crystal	symmetry	method	remark	hole eff. mass (directional harmonic avg.) [m0]
monoclinic CdHfSiO5	C2/c	r²SCAN	doubtful	3.156